Computed values

Calculations on a vanadium-on-Si substitution neighboring an interstitial H atom in 4H-silicon carbide (4H polytype, charge 0, spin 1, on the quasi-cubic site of Si, about Cs symmetry, nucleus: V with 1 H at 1.74 Å and 5 C at 1.97 to 2.54 Å, part of the defect and with the most spin) with HSE06 (remark: transition-metal guests' couplings missed their lab check; the orbital term is left out, and may be large) yield a principal ⁵¹V hyperfine value (smallest in size) of -17.8 MHz, a principal ⁵¹V hyperfine value (middle in size) of -142 MHz, a principal ⁵¹V hyperfine value (largest in size) of -145 MHz and a core-polarization part of the isotropic ⁵¹V hyperfine coupling of -225 MHz.
With HSE06, we obtain for vanadium (V, which isn't a vacancy) on In's site in bixbyite In2O3 (Ia-3) (charge 0, spin 1, on the In site with 6 O at a mean 2.19 Å, about C2 symmetry, nucleus: V with 6 O at 2.02 to 2.15 Å, part of the defect and with the most spin) (remark: transition-metal guests' couplings missed their lab check; the orbital term is left out, and may be large) a principal ⁵¹V hyperfine value (smallest in size) of -90.2 MHz, a principal ⁵¹V hyperfine value (middle in size) of -137 MHz, a principal ⁵¹V hyperfine value (largest in size) of -163 MHz and a core-polarization part of the isotropic ⁵¹V hyperfine coupling of -241 MHz.